Computed values

Formula & Case & Theory & Remark & Transition level below conduction band (+1/0) [eV] & Transition level below conduction band (0/-1) [eV] & Transition level above valence band (+1/0) [eV] & Transition level above valence band (0/-1) [eV] \\
\hline
substitutional N at the O site in low-density amorphous InGaZnO$_{4}$ (ρ = 5.53 g/cm³) & at an O site originally bonded to Ga at 1.88 Å, Zn at 1.99 Å, Ga at 2.02 Å, In at 2.31 Å & DD-PBE0 & a learned potential made the glass; not checked against measurements, and a related check on crystals missed; a single hole may be bound too weakly; one site in one model & 0.63 & 1.83 & 2.98 & 1.79 \\